PBE gives F on the O site in tetragonal HfO2 (25% F doping) (remark: doubtful) a net spin magnetization integrated over the cell of 0.914 Bohr magnetons and a maximum spin magnetic moment on a single atom of 0.570 Bohr magnetons.
RPBE gives Pb substituting for Li in RbLiO in P63/mmc (1 in 8) (remark: doubtful) a net spin magnetization integrated over the cell of 1 Bohr magnetons.
PBE+U gives vanadium on the Ti site in monoclinic TiSi2O6 in C2 (site fraction 1/4) a net spin magnetization integrated over the cell of 1.001 Bohr magnetons and a maximum spin magnetic moment on a single atom of 0.968 Bohr magnetons.
PBEsol gives N on the O site (next to 1 Cd and 3 Mg) in triclinic MgCdZnO3 in P1 (site fraction 1/12) a net spin magnetization integrated over the cell of 0.999 Bohr magnetons.
revPBE predicts that a neutral Zn vacancy defect (site 3 of 4) in monoclinic ordered Mg0.2Zn0.8O in Cm (30 atoms per supercell) has a net spin magnetization integrated over the cell of 1.919 Bohr magnetons and a maximum spin magnetic moment on a single atom of 0.164 Bohr magnetons.
PBE+D3(BJ) gives As on the Se site (site 4 of 7) in trigonal ordered GaSe0.875S0.125 in P3m1 (4.76% As doping) (remark: doubtful) a net spin magnetization integrated over the cell of 0.123 Bohr magnetons and a maximum spin magnetic moment on a single atom of 0.020 Bohr magnetons.
PBE gives a neutral N vacancy defect (next to 4 Ga) in trigonal ordered Ga0.5Al0.5N in P3m1 (32 atoms per supercell) (remark: doubtful) a net spin magnetization integrated over the cell of 0.185 Bohr magnetons and a maximum spin magnetic moment on a single atom of 0.026 Bohr magnetons.
LDA+U gives Pb on the Rh site in delafossite CuRhO2 (site fraction 1/7) (remark: doubtful) a net spin magnetization integrated over the cell of 0.283 Bohr magnetons and a maximum spin magnetic moment on a single atom of 0.023 Bohr magnetons.
PBE gives a neutral F vacancy defect (site 2 of 2) in orthorhombic RbBF4 in Cmcm (36 atoms per supercell) a net spin magnetization integrated over the cell of 1 Bohr magnetons and a maximum spin magnetic moment on a single atom of 0.303 Bohr magnetons.
HSE06 gives Pb on the Ga site (site 3 of 3) in triclinic ordered Ga0.75Al0.25As0.5P0.5 in P1 (site fraction 1/12) (remark: doubtful) a net spin magnetization integrated over the cell of 0.000 Bohr magnetons and a maximum spin magnetic moment on a single atom of 0.000 Bohr magnetons.
PBEsol predicts that a neutral Ti vacancy defect in orthorhombic SrPbTi2O6 in Pmm2 (30 atoms per supercell) has a net spin magnetization integrated over the cell of 0.000 Bohr magnetons and a maximum spin magnetic moment on a single atom of 0.000 Bohr magnetons.
LDA predicts that F on the O site (site 2 of 2) in orthorhombic SrZrO3 in Pnma (4.17% F doping) (remark: doubtful) has a net spin magnetization integrated over the cell of 0.002 Bohr magnetons and a maximum spin magnetic moment on a single atom of 0.000 Bohr magnetons.
PBEsol gives Ta substituting for W in Li2ZrWO6 in R3 (1 in 4) a net spin magnetization integrated over the cell of 0.999 Bohr magnetons and a maximum spin magnetic moment on a single atom of 0.136 Bohr magnetons.
PBEsol predicts that a neutral Al vacancy (site 2 of 6) in InAl6P5As2 in Imm2 (28-atom cell) (remark: doubtful) has a net spin magnetization integrated over the cell of 0.130 Bohr magnetons and a maximum spin magnetic moment on a single atom of 0.024 Bohr magnetons.
LDA gives N on the O site (site 2 of 2) in trigonal ScCu2InO4 in P-3m1 (6.25% N doping) (remark: doubtful) a net spin magnetization integrated over the cell of 0.979 Bohr magnetons and a maximum spin magnetic moment on a single atom of 0.178 Bohr magnetons.
HSEsol predicts that Sb on the Te site (site 2 of 3) in monoclinic ordered GaTe0.5Se0.5 in Cm (site fraction 1/9) has a net spin magnetization integrated over the cell of 1 Bohr magnetons and a maximum spin magnetic moment on a single atom of 0.182 Bohr magnetons.